compound & space group & functional & enthalpy of mixing ΔH$_{mix}$ from the Cm end members Sn$_2$Bi$_2$Te$_5$ and Sn$_2$Bi$_2$S$_5$ [meV per atom] \\
\hline
Sn$_2$Bi$_2$TeS$_4$ & Cm & DFT (LDA) & -0.754 \\